First-principles data

crystal & space group & system & method & electron effective mass [electron masses] \\
\hline
CdZn6O7 & Imm2 & on the lattice of MgZn6O7 & DFT-LDA & 0.13 \\
Na2CuClBr2 & P3m1 & - & r2SCAN+D3(BJ) & 0.33 \\
CaFCl & P6₃/mmc, No. 194 & - & DFT (PBE) & 0.56 \\
GeSi2O6 & C222 & at 6 GPa & PBE+D3(BJ) & 0.56 \\